DFT results

formula, symmetry, theory, remark, electron effective mass [m_0]
rhombohedral potassium calcium triiodide, R-3, MS-PBEl, -, 0.36
tetragonal LiCuGa2Se4, I-42m, AM05, -, 0.12
monoclinic Na4AlInI6, C2/m, PBEsol, doubtful: it relaxed to a cell whose proportions differ from the given one's by over 8%, 0.31
trigonal W3S5Se, P3m1, HSE06+D3(BJ), doubtful, 0.48
LiInS2, I41/amd, MS2, -, 0.50
Ac4Se3SCl4, P-43m, PBEsol, -, 0.62
tetragonal LiCdPTe4, I-4, PBEsol, -, 0.69
PbSnSSe, R3m, r²SCAN, -, 0.19